Simulation summary

| formula | system | method | remark | result |
|---|---|---|---|---|
| zincblende BeO with 41.7% Zn cation substitution | zero stress, one Be$_{28}$Zn$_{20}$O$_{48}$ special quasirandom structure (SQS) | r²SCAN+rVV10 | - | effective coordination of Be atoms 3.9; mean bond length around Be 1.671 Å; effective coordination of Zn atoms 4.0; mean bond length around Zn 1.938 Å; effective coordination of O atoms 3.3; mean bond length around O 1.725 Å |
| Si dangling bond with two Si and one O back bonds near the interface of Si(001) with a HfO$_{2}$/SiO$_{2}$ stack | 0.6 Å into the Si from interface 1, the upper (001) face of Si against SiO2, total charge +1, reaction: Si-H → bare Si + H in a nearby bond | HISS | one path at one site in one model; the same calculation in HSE06 missed its lab check | transition-state energy relative to the neutral passivated site and a hole at the Si valence-band maximum 2.45 eV |